r²SCAN+rVV10 predicts that amorphous HfO2 with 6.7 OH/nm² after adsorption of 3.3 HF/nm² (1.20 nm² cell) (remark: a rebuilt layer, which a real surface needn't reach; from a provisional projection; one patch of a glass that a learned potential made) has a mean H-O ICOHP for added hydrogen bonded to 1 O of -9.24 eV and a mean H-O bond order (ICOBI) for added H bonded to 1 O of 0.75.